Ag2In (space group Cmcm) (+0.75% biaxial strain in the (001) plane) was studied in WC, where its theoretical Eg equals 0.00 eV.